First-principles data

Task: estimate the r2SCAN+rVV10 result for a shorted capacitor of tetragonal (P4mm) BaTiO3 (001) on SrO-ended SrRuO3(001) and under Pd(001) (17 cation planes thick, ending in TiO2, cubic perovskite SrRuO3 and fcc Pd strained to fit the film, abrupt single-domain model, polarized away from the top interface) (remark: not checked against measurements; sensitive to spin; a band edge is near the Fermi level in r2SCAN+rVV10, so carriers may spill into the film).
Answer: out-of-plane electric field in the film (negative if it opposes the polarization) -1.1 MV/cm

Task: estimate the r2SCAN+rVV10 result for a ferroelectric Pca2_1 HfO₂(001) film sandwiched between Mo(110) electrodes under short-circuit conditions (8 cation planes thick, bcc Mo strained to fit the film, abrupt single-domain model, polarization counted from cubic fluorite, with 1/2 N added for each outermost cation at its top interface, polarized toward the top interface) (remark: not checked against measurements).
Answer: out-of-plane electric field in the film (negative if it opposes the polarization) -0.3 MV/cm

Q: What does TASK on r2SCAN+rVV10 geometries give for a shorted capacitor of tetragonal (P4mm) PbZr0.5Ti0.5O3 (001) between Ag(001) electrodes (16 cation planes thick, ending in (Zr,Ti)O2 below and PbO above, ordered alloy, fcc Ag strained to fit the film, single domain, polarized away from the top interface) (remark: not checked against measurements; an interface reacted)?
A: The out-of-plane electric field in the film (negative if it opposes the polarization) is -4.1 MV/cm.

Task: estimate the PBEsol on r2SCAN+rVV10 geometries result for a short-circuited capacitor of tetragonal P4mm PbTiO₃(001) with Co-terminated CoAl(001) electrodes (16 cation-plane slab terminated by TiO₂ at the bottom and PbO at the top, CoAl electrodes (CsCl structure type) strained in-plane to the film, abrupt interfaces, single domain, P down (toward the bottom interface)) (remark: not checked against measurements; sensitive to spin; carriers spilled into the film in r2SCAN+rVV10, so barriers and fields reflect a pinned band edge, not the interface).
Answer: out-of-plane electric field in the film (negative if it opposes the polarization) -2.9 MV/cm

Task: estimate the r2SCAN+rVV10 result for a wurtzite Al₀.₆₇Sc₀.₃₃N(0001) capacitor with short-circuited Mo(110) electrodes (8 cation planes thick, ordered alloy with zigzag chains of the rarer cation, bcc Mo strained to fit the film, abrupt single-domain model, with Ru in place of the metal of the electrode's first plane at its top interface, polarized away from the top interface) (remark: not checked against measurements; an electrode reconstructed).
Answer: out-of-plane electric field in the film (negative if it opposes the polarization) -1.3 MV/cm

Q: What does r2SCAN+rVV10 give for a ferroelectric Pca2_1 ZrO₂(001) film sandwiched between Mo(110) electrodes under short-circuit conditions (8 cation planes thick, bcc Mo strained to fit the film, abrupt single-domain model, polarization counted from cubic fluorite, with 1 O removed for each outermost cation at its top interface, polarized toward the top interface) (remark: not checked against measurements)?
A: The out-of-plane electric field in the film (negative if it opposes the polarization) is -4.9 MV/cm.

Q: What does PBEsol on r2SCAN+rVV10 geometries give for a shorted capacitor of wurtzite Al0.67Sc0.33N (0001) between Pt(111) electrodes (8 cation planes thick, ordered alloy with zigzag chains of the rarer cation, fcc Pt strained to fit the film, abrupt single-domain model, with Mo in place of the metal of the electrode's first plane at its top interface, polarized toward the top interface) (remark: not checked against measurements; an electrode reconstructed)?
A: The out-of-plane electric field in the film (negative if it opposes the polarization) is -1.7 MV/cm.

Q: What does RPBE on r2SCAN+rVV10 geometries give for a short-circuited TiN(111)/Hf₀.₅Zr₀.₅O₂(001)/TiN(111) capacitor with a polar Pca2_1 film and Ti-terminated electrodes (8 cation planes thick, ordered alloy, rock-salt TiN strained to fit the film, single domain, polarization counted from cubic fluorite, with Sn in place of all the outermost cations at its top interface, polarized toward the top interface) (remark: not checked against measurements; an interface reacted)?
A: The out-of-plane electric field in the film (negative if it opposes the polarization) is 4.2 MV/cm.

Q: What does RPBE on r2SCAN+rVV10 geometries give for a ferroelectric Pca2_1 Hf₀.₅Zr₀.₅O₂(111) film sandwiched between Ru(0001) electrodes under short-circuit conditions (6 cation planes thick, ordered alloy, hcp Ru strained to fit the film, abrupt single-domain model, polarization counted from cubic fluorite, with Hf in place of all the outermost cations at its top interface, polarized away from the top interface) (remark: not checked against measurements)?
A: The out-of-plane electric field in the film (negative if it opposes the polarization) is 1.8 MV/cm.

Q: What does PBEsol on r2SCAN+rVV10 geometries give for a ferroelectric Pca2_1 HfO₂(001) film sandwiched between Pt(111) electrodes under short-circuit conditions (8 cation layers, mismatch taken up by straining the fcc Pt, abrupt interfaces, no domain walls, P = 0 taken at cubic fluorite) (remark: not checked against measurements; the electrode is strained by up to 6.2%; an electrode reconstructed)?
A: The out-of-plane electric field in the film (negative if it opposes the polarization) is 3.0 MV/cm.

Task: estimate the RPBE on r2SCAN+rVV10 geometries result for a ferroelectric Pca2_1 HfO₂(111) film sandwiched between Ru(0001) electrodes under short-circuit conditions (6 cation planes thick, hcp Ru strained to fit the film, abrupt single-domain model, polarization counted from cubic fluorite, with 1/2 O removed for each outermost cation at its top interface, polarized away from the top interface) (remark: not checked against measurements).
Answer: out-of-plane electric field in the film (negative if it opposes the polarization) 2.5 MV/cm

Q: What does RPBE on r2SCAN+rVV10 geometries give for a ferroelectric Pca2_1 ZrO₂(001) film sandwiched between Ta(110) electrodes under short-circuit conditions (body-centred cubic Ta strained onto a film of 8 cation planes, atomically abrupt contacts, single-domain state, zero of polarisation at cubic fluorite) (remark: not checked against measurements)?
A: The out-of-plane electric field in the film (negative if it opposes the polarization) is 2.6 MV/cm.